[DD-PBE0 on HSE06 geometries] monoclinic zirconium dioxide, Te incorporated on the O sublattice (Te_O), net charge -1, electron spin 1/2, host O site with 3 bonds to Zr averaging 2.09 Å, symmetry close to C1: N↑ − N↓ summed over all O atoms = 0.27 electrons, N↑ − N↓ summed over all Te atoms = 0.01 electrons, N↑ − N↓ summed over all Zr atoms = 0.72 electrons